compound  space group  functional  cell volume per atom [A^3/atom]
WRuCu  I4mm  r2SCAN+rVV10  13.6